Computed values

the gas-phase reaction Cu(hfac)(OH2) → Cu(hfac) + H2O (hfac: hexafluoroacetylacetonato) was studied in a collision-limit estimate on CCSD(T)//PBE0-D3(BJ) (remark: not checked against measurements), where its log10 of the upper limit to the high-pressure-limit rate constant (s⁻¹) at 200 °C equals 7.1, its log10 of the upper limit to the high-pressure-limit rate constant (s⁻¹) at 300 °C equals 8.7 and its log10 of the upper limit to the high-pressure-limit rate constant (s⁻¹) at 400 °C equals 9.9.
Within transition-state theory on optB88-vdW//r2SCAN+rVV10, tetraisopropoxohafnium adsorbed on a full inhibitor layer of bis(dimethylamino)dimethylsilane (bound by SiMe2(NMe2)2 + H* → SiC4H12N* + C2H7N; 2.1 per nm²) on a-SiO2 (4.1 OH/nm²) (1.45 nm² cell, gas at 10 Pa) (remark: not checked against measurements; one patch of a glass that a learned potential made; the slab has a lower form; with estimated vibrations) is found to have a log10 of the fractional coverage of physisorbed or chemisorbed intact molecules in equilibrium with the gas at 250 °C, not counting reactions of -6.0.